P on Ge's site with added H near the interface of pseudomorphic Si0.5Ge0.5 on Si(001), in the Si0.5Ge0.5, 3.5 Å away from interface 1 / TASK (remark: one site in one model; shallow levels aren't counted; the passivant doesn't stay bonded at the defect) / stable charge across the gap of Si0.5Ge0.5: 0.00 e